formula, space group, functional, DOS at the Fermi level [per eV per atom]
Sc-Ru-Pt compound Sc₄RuPt₂, R-3m, DFT-r2SCAN, 0.50